DFT results

titanium chromium carbide (TiCrC₂) (space group R3̄m) / rev-vdW-DF2 / density of states within about 0.4 eV of the Fermi level: 0.566 states/eV per atom
HfZrS₃Te (space group P3m1) / RPBE / density of states within about 0.4 eV of the Fermi level: 0.206 states/eV per atom
tin carbide (space group R3m), neutral tin vacancy (site 2 of 4), 32-site supercell / PBE+D3(BJ) / density of states within about 0.4 eV of the Fermi level: 0.117 states/eV per atom
niobium tungsten molybdenum sulfide (NbW₂MoS₈) (space group Pmm2), neutral tungsten vacancy (site 2 of 2), 24-site supercell / LDA / density of states within about 0.4 eV of the Fermi level: 0.578 states/eV per atom
CuAl6 (space group C2/m), neutral Al vacancy (next to 10 Al and 2 Cu), 28-atom cell / PBE / density of states within about 0.4 eV of the Fermi level: 0.389 states/eV per atom
Mo6RuNi (space group Pm-3), Pt substituting for Ni, 1 in 4 / BLYP / density of states within about 0.4 eV of the Fermi level: 1.110 states/eV per atom
Ti₂HfCN₂ (space group I4/mmm) / PBEsol / density of states within about 0.4 eV of the Fermi level: 0.358 states/eV per atom
β-diniobium carbide / PBEsol / density of states within about 0.4 eV of the Fermi level: 0.473 states/eV per atom
B2 AlRu / revTPSS / density of states within about 0.4 eV of the Fermi level: 0.750 states/eV per atom
HfTa2C3 (space group P-3m1), Mn substituting for Ta, 1 in 8 / revTPSS / density of states within about 0.4 eV of the Fermi level: 0.288 states/eV per atom
iron nickel silicide (FeNiSi₄) (space group R3̄m), cobalt-for-iron substitution, 1 out of 4 / PBE / density of states within about 0.4 eV of the Fermi level: 0.364 states/eV per atom
S phase (MgCuAl₂) / LDA / density of states within about 0.4 eV of the Fermi level: 0.256 states/eV per atom
zirconium aluminum nitride (Zr₂AlN) (space group P6₃/mmc), carbon-for-nitrogen substitution, 1 out of 8 / LDA / density of states within about 0.4 eV of the Fermi level: 0.377 states/eV per atom
vanadium molybdenum cobalt silicide (V₃MoCo₄Si₄) (space group P4̄3m), gallium-for-silicon substitution (site 2 of 2), dopant: Ga, 25% / r2SCAN / density of states within about 0.4 eV of the Fermi level: 0.044 states/eV per atom
hafnium titanium silicide (HfTi₃Si₈) (space group C222), gallium-for-silicon substitution (site 1 of 3), 1 out of 16 / PBE / density of states within about 0.4 eV of the Fermi level: 0.382 states/eV per atom
NbWTe4 (space group P-6m2) / rev-vdW-DF2 (remark: doubtful) / density of states within about 0.4 eV of the Fermi level: 0.469 states/eV per atom